First-principles data

vacancy-compensated K-doped Hf$_{0.5}$Zr$_{0.5}$O$_2$ (monoclinic, P21/c) with 6.25% K on cation sites and 4.69% vacancies on O sites, zero stress, one Hf$_{15}$Zr$_{15}$K$_2$O$_{61}$ special quasirandom structure (SQS) / r2SCAN+rVV10 / monoclinic angle 98.6 degrees / volume per cation site 34.98 Å³
F in fcc Cu (at the Σ3 (112)[1$\bar{1}$0] STGB), dopant on Cu site, 6.39 dopant atoms/nm² / r2SCAN + Landauer transport (remark: this method missed its lab check on pure metals' clean boundaries; the solute changed the boundary's structure; may not be converged) / specific resistance added to the clean boundary's 0.855 fΩ m² / specific resistance 0.960 fΩ m² / mean electron reflection probability 52.0 % / Landauer conductance per area 0.5417 ×10¹⁵ S/m²
amorphous oxide with a metal composition of In:Ga:Zn = 1:4:1, O atom (bonded to 3 Ga at 1.81 to 1.95 Å), no defects, quench #7 / HSE06 on r2SCAN geometries (remark: such values missed their lab check; a learned potential made the glass) / quadrupole coupling C_Q of ¹⁷O 6.20 MHz
Si$_2$H$_6$ coadsorbed with a pre-existing acetylacetonate adlayer (2.6 acac per nm²) on a Co/Si-terminated CoSi(100) slab, 1.56 nm² cell, acac: acetylacetonate / optB88-vdW//rev-vdW-DF2 (remark: the same calculation in rev-vdW-DF2 missed its lab check on clean surfaces; the surface itself rearranges; the layer rearranges into a higher form than its reference, and a lower one may exist; it may split as it lands) / adsorption energy (negative if bound) -0.62 eV
alpha-cristobalite SiO$_2$ (101) surface carrying 4.9 × 10¹⁴ single silanols/cm², band of the antisymmetric deformation of CH3 bonded to N (12 modes per cell) at the reacting site after the step O-H* + Mo(NMe2)4 → O-Mo(NMe2)3* + HNMe2, computational cell 1.6 nm² in area / rev-vdW-DF2 (remark: not checked against measurements; the product may have lower forms) / infrared intensity (per cell, field normal to the surface) 22 km/mol
gaseous GaMe(OSiH3), name: methyl(siloxo)gallium / binary-encounter-Bethe (BEB) theory on Hartree-Fock orbitals with an ωB97M-V threshold (remark: this method missed its lab check) / peak total electron-impact ionization cross section 11.2 Å²
Ni diffusion along the Σ5 (210)[001] symmetric tilt grain boundary in fcc Rh / DFT-PBEsol (remark: the same calculation in r2SCAN missed its lab check) / migration barrier of the pair of substitutional Ni and a vacancy on Rh sites (along [001]) 1.38 eV / migration barrier of the pair of substitutional Ni and a vacancy on Rh sites (along [1-20]) 1.68 eV / migration barrier of the Ni interstitial or interstitialcy (along [001]) 1.41 eV / migration barrier of the Ni interstitial or interstitialcy (along [1-20]) 2.08 eV
NbSi$_2$ (P6$_2$22, hexagonal), vanadium atom occupying a Nb lattice site, Δμ$_i$ ≤ 0 and vacancy E$_f$ ≥ 0 as the only bounds on the rich limits, no limits from other compounds / RPBE on r2SCAN geometries (remark: not checked against measurements) / solution energy (Nb-rich, V from bulk V) 0.46 eV / solution energy (Si-rich, V from bulk V) -1.11 eV
RuTi (Pm$\bar{3}$m, cubic), vacancy-mediated Hf diffusion, from substitutional Hf on the Ru sublattice plus an Ru vacancy, the most stable pair having Hf on an Ti site / DFT (r2SCAN) (remark: this method missed its lab check; a structure wasn't relaxed in its final electronic state; may not be converged with the cell's size; an upper bound) / activation energy of diffusion at a fixed vacancy concentration 3.51 eV
aqueous-phase reaction of [Ga(C$_2$H$_3$O$_2$)$_2$(H$_2$O)$_4$]⁺ with C$_2$H$_3$O$_2$⁻ giving [Ga(C$_2$H$_3$O$_2$)$_3$(H$_2$O)$_3$] + H$_2$O, ligand, in any protonation state: acetate / ωB97M-V/C-PCM//B3LYP-D4 with no outer waters (remark: the same calculation in ωB97M-V/SMD missed its lab check) / log10 of the binding constant at 25 °C 14.5
InAl3As4 (P-43m), I on As's site, an ordered alloy / hybrid DFT (HSE06) (remark: a further charge may be stable) / highest stable charge 2 e / lowest stable charge 0.00 e
gaseous Zr(OMe)4(NCMe)⁻, doublet, rearranged, anion of: (acetonitrile)tetramethoxozirconium / ωB97X-D3(BJ) / shortest Zr-O distance 2.004 Å / Zr-N distance 2.324 Å
4H-SiC (P6$_3$mc, hexagonal), defect pair of a S atom occupying a C lattice site and an interstitial O atom (S$_{C}$–O$_{i}$), most stable configuration of each charge state / DFT (r2SCAN) (remark: not checked against measurements) / lowest principal value of the elastic dipole (positive if it expands the crystal) (charge 0) 24.0 eV / middle principal value of the elastic dipole (positive if it expands the crystal) (charge 0) 25.1 eV / highest principal value of the elastic dipole (positive if it expands the crystal) (charge 0) 28.6 eV
polar orthorhombic (Pca21) HfO$_2$ with Mg on 3.12% of the cation sites and W on 3.12% of the cation sites, zero stress, one Hf$_{30}$MgWO$_{64}$ special quasirandom structure (SQS) / DFT (LDA) (remark: not checked against measurements) / Hill bulk modulus 229 GPa / Hill shear modulus 116 GPa
Si (Fd$\bar{3}$m, cubic), Co on Si's site at the 90° Shockley partial, Burgers vector 1/6⟨112⟩, line along ⟨110⟩, glide plane (111), core structure: glide set, with the double-period reconstruction, one defect per 15.4 Å of line / HSE06 on r2SCAN geometries (remark: the same calculation in r2SCAN missed its lab check) / binding energy to the dislocation (positive if they attract, Fermi level at mid-gap, charge 0 at the core and -1 in the bulk) 0.96 eV / binding energy to the dislocation (positive if they attract, charge 0) 1.00 eV / binding energy to the dislocation (positive if they attract, charge -1) 0.74 eV
adsorption of OH on GaAs(100)-(2×2) with As–As dimers, each bonded to one H, coverage 0.78 × 10¹⁴ cm⁻², molecular state / ωB97M-V//r2SCAN+rVV10 (remark: not checked against measurements; at best metastable, as a reacted form is lower in r2SCAN+rVV10; a bond of the surface opens) / adsorption energy (negative if bound) -2.29 eV
reaction TiCpCl3* + H* → TiCl3* + CpH* on Si/Ti-terminated Ti5Si3(0001) / rev-vdW-DF2 (remark: this method missed its lab check; the program warned about an electronic state; a much lower path may exist; DFT didn't follow the whole path) / activation barrier from the separately adsorbed reactants 2.66 eV
bixbyite Y$_2$O$_3$, interstitial Co atom (Co$_{i}$), in the energetically most favorable arrangement on its migration route / hybrid DFT (HSE06) (remark: the supercell may bias an open shell's anisotropy; not checked against measurements) / lowest principal value of the elastic dipole (positive if it expands the crystal) (charge +1, Fermi level at the valence band top) 2.8 eV / middle principal value of the elastic dipole (positive if it expands the crystal) (charge +1, Fermi level at the valence band top) 2.8 eV / highest principal value of the elastic dipole (positive if it expands the crystal) (charge +1, Fermi level at the valence band top) 6.7 eV
o-HfO$_2$ (Pca2$_1$, orthorhombic), defect pair of a Ti atom occupying a Hf lattice site and a native O interstitial (Ti$_{Hf}$–O$_{i}$), charge +1, spin 1/2, about C1 symmetry, nucleus: Ti with 8 O at 1.91 to 2.70 Å, part of the defect, 2.16 Å from the atom with the most spin / DD-PBE0 on HSE06 geometries (remark: this charge is never the stable one; the electron may be partly the host's own) / net spin on the atom (in its Voronoi cell) -0.012 electrons
Sb_Zr substitutional defect in amorphous Ni$_{50}$Zr$_{50}$, unweighted average over sites / DFT (r2SCAN) (remark: a learned potential made the glass) / Bader charge of Sb -0.69 e / Bader volume of Sb 23.8 Å³ / magnetic moment of Sb 0 μB / distance from Sb to its nearest atom 2.57 Å
amorphous oxide of Ga and Zn in the atomic ratio 1:1, Ga atom (neighbours O at 1.81, 1.83 and 1.94 Å; H at 1.61 Å; nearest metal Ga at 3.05 Å; 1.61 Å from the defect) at an O vacancy holding two H (charge 0; as two H on metals; the missing O was bonded to 1 Ga and 2 Zn; nearest metals Ga at 1.8 Å, Zn at 2.0 Å, Zn at 2.1 Å, Zn at 2.8 Å and Zn at 3.7 Å) / DFT (r2SCAN) (remark: not checked against measurements; a learned potential made the glass; with the core hole its sign may differ) / initial-state Ga 1s binding-energy shift (relative to its element's mean in the defect-free film) 0.47 eV / initial-state Ga 1s binding-energy shift (relative to the same atom without the defect) 0.72 eV
oxidative addition of SiH$_2$Cl$_2$ at the Rh centre of Rh(Me-amd)(CO)$_2$ in the gas phase to yield Rh(Me-amd)(SiH$_2$Cl)Cl(CO)$_2$, Me-amd: N,N'-dimethylacetamidinate / r2SCAN-D4//ωB97X-D3(BJ) (remark: the same calculation in ωB97M-V missed its lab check on activation energies; a lower saddle may exist) / activation enthalpy at 298 K (from separated reactants, singlet path) 63.2 kJ/mol
Co at the Sc site of the Σ11 (113) symmetric tilt grain boundary about [1$\bar{1}$0] in L1₂ Al$_3$Sc, areal solute density 0.9 atoms/nm² / r2SCAN + Landauer transport (remark: this method missed its lab check on pure metals' clean boundaries; the functionals differ widely on the added resistance; what a magnetic solute adds depends strongly on the functional; the functionals differ on the solute's moment; may not be converged) / specific resistance of one spin channel alone (spin up) 3.21 fΩ m² / specific resistance of one spin channel alone (spin down) 3.20 fΩ m²
vitreous ZrSiO$_4$, reaction Si-O + H2 → Si-H + H-O of one molecule with one Si-O bond, 1.59 Å Si–O bond, the one site taken for a low TS, attacked Si neighbours 4 O, leaving O neighbours 1 Si and 1 Zr, 126° to the bond, IS with the molecule adjacent / r2SCAN+rVV10 (remark: a learned potential made the glass) / distance from the attacked Si to the leaving O 1.59 Å / distance from the attacked Si to the molecule's attacking H 5.12 Å / distance from the molecule's attacking H to the transferred H 0.75 Å / distance from the leaving O to the transferred H 3.10 Å
amorphous oxide of In and Zn in the atomic ratio 2:1, In atom (bonded to 5 O; to 4 O without the defect; 3.36 Å from the defect) at an O vacancy with one H 4.4 Å away (charge -1; as H on metal; the missing O was bonded to 2 In and 2 Zn; the metals nearest to the vacant site are In at 1.8 Å, In at 2.0 Å, Zn at 2.2 Å, Zn at 3.2 Å and In at 3.5 Å) / DFT (r2SCAN) (remark: such values missed their lab check, which had only other elements; a learned potential made the glass; the structure isn't a minimum in HSE06; it may ionize in a larger cell; metals trap two of the electrons, and in HSE06 such forms are almost never as stable as charge +1) / quadrupole coupling C_Q of ¹¹⁵In -245 MHz / field-gradient asymmetry η 0.39
a-Si$_2$N$_2$O with coverages of 1.7 nm⁻² for NH$_2$, 3.4 nm⁻² for OH and 3.4 nm⁻² for NH, etch step (*N)(*O)2Si(NH2) + HF(g) + HF(g) → (*N)(*O)SiF(NH2) + *OH + HF(g) (HF breaking the Si-O back bond, with a second HF as the proton's relay), cleavage of the 1.63 Å bond of the Si initially coordinated by O at 1.63 and 1.64 Å and N at 1.71 and 1.72 Å, cell area 1.18 nm² / rev-vdW-DF2//r2SCAN+rVV10 (remark: r2SCAN+rVV10 missed its lab check on barriers; a better way to the gas may need less; a higher saddle may lie on the way; its edge-sharing tetrahedra may be unusually reactive; one patch of a glass that a learned potential made; one site of one small amorphous model; the surface is metastable, as it has a lower form) / overall barrier (largest rise from any state to a later one, desorption included) 1.37 eV
CF$_4$ on GaN(0001) with 75% of top Ga sites capped by NH$_2$ and 25% by NH$_3$, coverage 0.95 × 10¹⁴ cm⁻², molecular state / r2SCAN+rVV10 (remark: the slab has an unscreened polarization field) / shortest nonbonded distance from adsorbate F to surface H 2.65 Å / largest change in C-F bond length on adsorption 0.001 Å
pristine (110) facet of Nb, ordered monolayer of the thiol C6H6S (R-SH → RS* + ½ H2, R = phenyl), packing density 4.34 molecules/nm², 2 per supercell / BEEF-vdW on rev-vdW-DF2 geometries (remark: this kind of calculation missed its lab check; such changes were mostly too negative) / change in work function on coating -1.72 eV
B-Nb$_2$O$_5$, interstitial Co atom (Co$_{i}$), using elemental reference phases for the atomic chemical potentials / r2SCAN with HSE06 band edges (remark: a lower state may be missing; not checked against measurements) / formation energy with Fermi level in mid gap -1.96 eV / most stable charge with Fermi level in mid gap 3 e
amorphous oxide of Ga and Zn in the atomic ratio 1:2, Zn atom (bonded to 4 O; 3.61 Å from the defect) at an O vacancy (charge +2; the missing O was bonded to 1 Ga and 3 Zn; nearest metals Zn at 2.3 Å, Zn at 2.4 Å, Zn at 2.7 Å, Ga at 3.0 Å and Ga at 3.5 Å) / DFT (r2SCAN) (remark: such values missed their lab check; a learned potential made the glass) / quadrupole coupling C_Q of ⁶⁷Zn 3.2 MHz / field-gradient asymmetry η 0.19
Ge (Fd$\bar{3}$m, cubic), interstitial O at the coherent twin boundary on (111), charge state 0 / r2SCAN (VASP) / Bader charge of O (on the lowest site in the fault) -1.2 e / shortest O-Ge distance (on the lowest site in the fault) 1.788 Å / Bader charge of O (far from the fault) -1.2 e / shortest O-Ge distance (far from the fault) 1.789 Å / relaxation volume (far from the fault) 13.5 Å³
amorphous oxide of In and Ga in the atomic ratio 2:1, O atom (bonded to 3 In and 1 Ga; 3.61 Å from the defect) at interstitial H (charge +1; as a hydroxyl; nearest metals In at 2.5 Å, In at 2.6 Å, In at 2.8 Å, Ga at 2.8 Å and In at 3.1 Å) / HSE06 on r2SCAN geometries (remark: such values missed their lab check; a learned potential made the glass; the sign means little, as η is near 1) / quadrupole coupling C_Q of ¹⁷O -2.49 MHz